DFT results

the relaxation of a second structure type (r2SCAN) gives RbScSe2 [R-3m] a theoretical change of the functional's gap to the chalcopyrite form of 1.25 eV and a change of volume to the chalcopyrite form of 27.8 %.